We ran DFT (r2SCAN) on Ru/Ir(100) interface with fcc Ir and a thin melt-quenched Ru layer (layer loading 27 atoms per square nanometre, mean of 2 model structures, 118 Å² cell in plane) (remark: a learned potential made the layer) and found that its avg. Ir-Ru bond length, deposit–substrate is 2.73 angstrom.